{"compound": "magnesium germanium phosphide", "space_group": "I-42d, No. 122", "system": "shear strain of +1.5% between the [100] and [001] directions", "method": "DFT-r2SCAN", "lowest zone-center optical phonon frequency (negative if imaginary) [1/cm]": 114.8}
{"compound": "RbTlI2", "space_group": "R3m, No. 160", "method": "DFT-PBEsol", "remark": "without LO-TO splitting", "highest Γ-point phonon frequency [1/cm]": 80}
{"compound": "RbKP2F8", "space_group": "C2, No. 5", "method": "HISS+SOC", "calculated band gap [eV]": 6.8}
{"compound": "In2Ga2SbAs3", "space_group": "P3m1, No. 156", "method": "DFT-PBEsol", "lowest zone-center optical phonon frequency (negative if imaginary) [1/cm]": 33.74, "average lattice thermal conductivity at room temperature [W m-1 K-1]": 12.61, "phonon thermal conductivity κph in the plane normal to c at room temperature [W m-1 K-1]": 13.33, "κL along the c axis at room temperature [W m-1 K-1]": 11.17, "direction-averaged lattice contribution to the thermal conductivity at room temperature with every element isotopically pure [W m-1 K-1]": 12.69}